First-principles data

## Pb₃Ge₄ in #166
DFT-PBEsol results
ΔEf: 0.25 eV/atom

## Pb₂Sn₂Se₂STe in #8, +3% biaxial strain in the (001) plane
DFT-r2SCAN results
E(ε) − E(0): 7.211 meV/atom
mean in-plane stress (negative in compression): 1.321 GPa

## MgSc₂In in #123
DFT-HSE06 results
density of states N(E) averaged over approximately EF ± 0.2 eV: 0.500 states/eV per atom
mean Fermi speed: 4.421 10⁵ m/s
Hill shear modulus: 43.30 GPa
Hill-averaged Young's modulus: 105.8 GPa
C11: 114.6 GPa
C12: 24.75 GPa

## Cs₂NaTaTe₃Se in #8
DFT-r2SCAN results
static dielectric constant: 7.4

## BaCrNiAs₂ in #119, +3.6% biaxial strain in the (100) plane
DFT-PBEsol results
lowest zone-center optical phonon frequency (negative if imaginary): 74.45 1/cm

## ordered LaHg₀.₇₅Zn₀.₂₅ in #123, at 8 GPa
AM05 results
atomic volume: 24.6 Å³ per atom

## TiNbAgAl5 in P4/mmm
r2SCAN+rVV10 results
calculated bandgap: 0.00 eV

## Ag₃TeO₄F in #215
HISS results
atomic volume: 16.1 Å³ per atom